HSE06 hybrid DFT gives monoclinic FrCdI3 [C2/m, No. 12] a lattice constant a of 14.43 Å, a lattice constant b of 11.56 Å, a lattice constant c of 6.243 Å, a density of 4.571 g/cm³, a mean distance to the nearest neighbour of 3.038 Å and a β of the conventional cell of 91.63 °.
r2SCAN meta-GGA gives orthorhombic ordered Mg0.5Zn0.5O [Pmma, No. 51] a lattice constant a of 8.469 Å, a lattice constant b of 3.001 Å and a lattice constant c of 5.984 Å.
r2SCAN meta-GGA gives a neutral vacant nitrogen site (next to 2 Ti and 4 Zr) in monoclinic ordered Hf0.375Zr0.375Ti0.25N [Cm, No. 8] (calculated in a cell of 48 atoms) a density of states within about 0.4 eV of the Fermi level of 0.368 states/eV per atom.
HSEsol predicts that SrNiAl2 [R3m] has a density of states within about 0.4 eV of the Fermi level of 0.458 states/eV per atom.
HSE06 hybrid DFT gives a neutral Y vacancy in YRuIn3 [Pm-3m] (30-atom cell, from the pure elements) (remark: doubtful: it includes the strain energy of another functional's geometry) a defect formation energy of 2.1 eV.
r2SCAN meta-GGA gives a neutral vacant palladium site (site 1 of 3) in monoclinic Pd5Al6 [C2/m, No. 12] (calculated in a cell of 33 atoms) a density of states within about 0.4 eV of the Fermi level of 0.286 states/eV per atom.
optB86b-vdW gives the (110) zinc-blende ZnPo surface (15.5-Å-thick slab) (remark: doubtful: it includes the strain energy of another functional's geometry) a surface energy of 0.3 J/m2.
HSE06 hybrid DFT gives rhombohedral YCd2BiO6 [R3, No. 146] a calculated gap between filled and empty levels of 2.580 eV.
PBEsol+DMFT predicts that the (001) tetragonal Mn2Fe2Co3 surface [I4/mmm, No. 139] (9.9-Å-thick slab) has a largest lasting moment of a d shell in the paramagnet of 3.902 μB and a largest instantaneous moment of a d shell of 3.992 μB.
v2-sregTM predicts that trigonal TiV8Mo3 [P3m1, No. 156] has a density of states within about 0.4 eV of the Fermi level of 0.796 states/eV per atom.
HSE06 hybrid DFT predicts that the (010) surface of Sc3SbSe2 [C2/c] (11.7 Å film) (remark: doubtful: it includes the strain energy of another functional's geometry) has a surface energy of 0.8 J/m2.
DFT (PBEsol) predicts that the (010) orthorhombic MoRuAl4 surface [Cmmm, No. 65] (12.7-Å-thick slab) has a work function of 3.9 eV.